Calculated properties

formula & symmetry & theory & remark & result \\
\hline
VMnNi2 & P4/mmm & r2SCAN meta-GGA & - & volume per atom 12 Å3/atom \\
FeRh$_2$Zr$_3$ & P4/mmm & r2SCAN meta-GGA & - & Zr 4d partial density of states at the Fermi level per eV per Zr atom 0.68; Fe 3d partial density of states at the Fermi level per eV per Fe atom 0.49; Rh 4d partial density of states at the Fermi level per eV per Rh atom 0.54 \\
ordered FeTe$_{1.5}$Se$_{0.5}$ & Pm & r2SCAN meta-GGA & - & G-modulus 30.7 GPa; Young's modulus E 76.1 GPa; Poisson's ratio (μ) 0.24; ρ 6.67 g cm⁻³; bulk modulus B 46.7 GPa; A$_U$ 0.34 \\
AlZr$_3$ & I4/mmm & r2SCAN meta-GGA & - & average Zr Bader charge 0.39 e; average Al Bader charge -1.18 e \\
Na$_3$O$_3$SV & R3c & r2SCAN meta-GGA & - & ∂E$_g$/∂p -1.9 meV/GPa; calculated slope of E$_g$ versus the natural logarithm of volume 0.08 eV; calculated derivative of the smallest direct gap with respect to ln V 0.08 eV; bulk modulus B 39.6 GPa \\
CaN$_2$Sn & R$\bar{3}$m & r2SCAN with spin–orbit coupling & - & VB spin splitting 0.00 meV; k-linear spin-splitting coefficient of the valence band 0.00 eV Å; spin splitting Δ$_{CB}$ 0.00 meV; k-linear conduction-band spin-splitting coefficient 0.00 eV Å \\
AcPdSi3 & I4mm & r2SCAN meta-GGA & - & real permittivity ε′ at 633 nm 5.0; ε$_2$ at 633 nm 21 \\
BaPdIn & C2/m & r2SCAN meta-GGA & - & 5p orbital population per Ba atom (occupied states) 6.0; centre of gravity of the occupied Ba 5p states with respect to the Fermi energy -13.88 eV; 4d orbital population per Pd atom (occupied states) 9.5; centre of gravity of the occupied Pd 4d states with respect to the Fermi energy -2.84 eV; 5s orbital population per In atom (occupied states) 1.5; centre of gravity of the occupied In 5s states with respect to the Fermi energy -5.27 eV \\
Ba$_2$Pd$_2$Zn & Immm & r2SCAN meta-GGA & - & resistivity–mean free path product along the worst axis 23.3 ×10⁻¹⁶ Ω m² \\
AmBrCl$_2$ & Pm & r2SCAN+rVV10 shifted to the HSE06 gap & - & refractive index at 589 nm in a direction 30° from the a axis 2.17; refractive index n for 589 nm light polarised at 59° to the c axis 2.25; b-axis refractive index at 589 nm 2.54 \\
AlBa$_2$Ge$_4$Zn$_3$ & P$\bar{4}$m2 & r2SCAN meta-GGA & - & electric field gradient V$_{zz}$ at Ba 3.44 ×10²¹ V/m²; η$_Q$(Ba) 0.36; absolute value of the nuclear quadrupole coupling constant of barium 19.6 MHz; Ba NQR frequency ν$_{NQR}$ (highest line) 10.0 MHz; electric field gradient V$_{zz}$ at Al -1.00 ×10²¹ V/m²; η$_Q$(Al) 0.00 \\
Al$_2$PY$_4$ & C2/m & r2SCAN meta-GGA & metallic, and in good metals electrons carry most of the heat & bulk-to-shear modulus ratio 2.31; longitudinal sound velocity 5.00 km s⁻¹; transverse wave speed c$_T$ 2.62 km s⁻¹; average speed of sound 2.93 km s⁻¹; T$_{Debye}$ 294 K; κ$_{min}$ 0.65 W/(m·K) \\
GeSeTe$_3$Zr & Cmc2$_1$ & r2SCAN+rVV10 & - & bulk-to-shear modulus ratio 1.50; longitudinal sound velocity 2.92 km s⁻¹; transverse wave speed c$_T$ 1.73 km s⁻¹; average speed of sound 1.92 km s⁻¹; T$_{Debye}$ 186 K; κ$_{min}$ 0.38 W/(m·K) \\
Cu$_2$PuRa$_2$S$_5$ & C2/m & HSE06 hybrid DFT & - & calculated bandgap energy 0.7 eV \\
GeInPt$_2$Sr & P4/nmm & r2SCAN meta-GGA & - & average Sr Bader charge 1.45 e; average Pt Bader charge -1.13 e; average In Bader charge 0.45 e; average Ge Bader charge 0.36 e \\
CaRb$_4$S$_{12}$U$_3$ & Im$\bar{3}$m & r2SCAN+rVV10 & - & electric field gradient V$_{zz}$ at Rb 0.47 ×10²¹ V/m²; η$_Q$(Rb) 0.00; absolute value of the nuclear quadrupole coupling constant of rubidium 1.52 MHz; Rb NQR frequency ν$_{NQR}$ (highest line) 0.760 MHz; electric field gradient V$_{zz}$ at Ca 0.00 ×10²¹ V/m² \\
C$_{12}$H$_{15}$BrN$_2$O$_2$ & P2$_1$/m & r2SCAN+rVV10 & - & E$_{hull}$ 329 meV per atom; cohesive energy E$_c$ 4.58 eV/atom; ρ 1.80 g cm⁻³ \\
F$_6$IrLa & Fm$\bar{3}$m & r2SCAN meta-GGA & - & 5d orbital population per La atom (occupied states) 0.9; normalized first moment of the occupied La 5d projected density of states about the VBM -5.55 eV; 4f orbital population per La atom (occupied states) 0.2; normalized first moment of the occupied La 4f projected density of states about the VBM -4.78 eV; 5d orbital population per Ir atom (occupied states) 6.9; normalized first moment of the occupied Ir 5d projected density of states about the VBM -1.72 eV \\
AlCoO$_8$W$_2$ & P$\bar{1}$ & r2SCAN+U shifted to the HSE06 gap & - & zero-frequency electronic refractive index 2.40; electronic part of the relative permittivity (ε$_{el}$) 5.75; 589 nm refractive index 2.47; Δn(λ → ∞) 0.118; birefringence at 589 nm 0.147; energy at which direct absorption first reaches 1 per micrometre 1.21 eV \\
AuGaS$_2$ & Fdd2 & r2SCAN meta-GGA & - & conduction-band density-of-states effective mass 0.30 mₑ; effective density of states at the conduction band edge at room temperature 4e+18 cm^-3; E$_{CB2}$ − E$_{CB1}$ 0.92 eV; hole eff. mass 1.3 mₑ; hole DOS effective mass 3.0 mₑ; valence band effective density of states N$_v$ at room temperature 1.3e+20 cm^-3 \\
C7H7NO5U & P-1 & r2SCAN+rVV10 & - & 2p orbital population per N atom (occupied states) 3.6; normalized first moment of the occupied N 2p projected density of states about the VBM -3.80 eV; 1s orbital population per H atom (occupied states) 0.6; normalized first moment of the occupied H 1s projected density of states about the VBM -5.22 eV; 6d orbital population per U atom (occupied states) 1.7; normalized first moment of the occupied U 6d projected density of states about the VBM -3.55 eV \\
RhTi3S6 & R-3 & r2SCAN meta-GGA & - & Rh 4d partial density of states at the Fermi level per eV per Rh atom 1.05; Ti 3d partial density of states at the Fermi level per eV per Ti atom 0.94; S 3p partial density of states at the Fermi level per eV per S atom 0.17 \\
Fe$_3$MnS$_4$ & P$\bar{4}$3m & r2SCAN shifted to the HSE06 gap & - & zero-frequency electronic refractive index 2.61; electronic part of the relative permittivity (ε$_{el}$) 6.79; 589 nm refractive index 2.90; energy at which direct absorption first reaches 1 per micrometre 2.64 eV; calculated absorption edge offset above E$_g$ 0.23 eV; energy at which direct absorption first reaches 10 per micrometre 2.76 eV \\
F$_{10}$LiPu$_4$ & P$\bar{1}$ & r2SCAN+U & - & 6d orbital population per Pu atom (occupied states) 0.8; centre of gravity of the occupied Pu 6d states with respect to the Fermi energy -8.54 eV; 5f orbital population per Pu atom (occupied states) 5.8; centre of gravity of the occupied Pu 5f states with respect to the Fermi energy -1.03 eV; 2p orbital population per F atom (occupied states) 5.5; centre of gravity of the occupied F 2p states with respect to the Fermi energy -8.10 eV \\